Ni2Rh2Zn (C2/m)
functional: DFT-r2SCAN
N(EF): 0.82 per eV per atom

Li₃TiPt₄ (I4/mmm)
functional: DFT-r2SCAN
volume per atom: 13.3 Å³ per atom

Bi₃BO₆ (Pnma)
functional: r2SCAN + spin-orbit coupling
spin splitting ΔEVB: 0.00 meV
linear-in-k valence-band spin-splitting parameter: 0.00 eV Å
conduction-electron spin splitting: 0.00 meV
conduction band spin splitting parameter αc: 0.00 eV Å

CuPdO₃ (Cmc2₁)
functional: DFT-HSE06
maximum magnitude of the atomic-sphere moment μ(Cu): 0.76 Bohr magnetons
maximum magnitude of the atomic-sphere moment μ(O): 0.13 Bohr magnetons

Na₂TiSe₃ (C2/m)
functional: DFT-r2SCAN
number of electrons in occupied 3d states per Ti atom: 2.5
mean energy of the filled titanium 3d states measured from the valence band edge: -2.49 eV
number of electrons in occupied 4p states per Se atom: 4.9
mean energy of the filled selenium 4p states measured from the valence band edge: -2.15 eV

Ba₂FeWO₆ (R3̄m)
functional: r2SCAN+U shifted to the HSE06 gap
long-wavelength refractive index: 2.22
ion-clamped dielectric constant: 4.91
refractive index n (λ = 589 nm): 2.38
long-wavelength Δn: 0.110
optical anisotropy Δn (589 nm): 0.218
direct optical absorption onset E_onset at 1 μm⁻¹: 2.40 eV

SnGe₃Se₄ (Pm)
functional: r2SCAN+rVV10
average electron effective mass: 0.45 m_0

SrCaZnSbP (Cmc21)
functional: r2SCAN+rVV10
enthalpy of formation: -1.04 eV per atom

Bi₂TiO₅ (Cmc2₁)
functional: DFT-r2SCAN
m*h,a: 1.2 m_0
m*h,∥c: 2.5 m_0
hole effective mass along [010]: 8.5 m_0

SiPN₃ (P2₁)
functional: DFT-r2SCAN
dE_g/dP: 54.0 meV/GPa
calculated hydrostatic deformation potential of the gap (dE_g/dlnV): -7.77 eV
calculated derivative of the smallest direct gap with respect to ln V: -6.38 eV
bulk modulus under hydrostatic loading: 144 GPa

La₆PdAg₅ (Cmmm)
functional: DFT-r2SCAN
N(EF): 0.81 per eV per atom

C₈H₆N₂O (P2₁/c)
functional: r2SCAN+rVV10
me* at 3° from a: 1.9 m_0
electron effective mass along a direction 3° from the reciprocal axis c*: 15 m_0
conduction-band effective mass along b: 35 m_0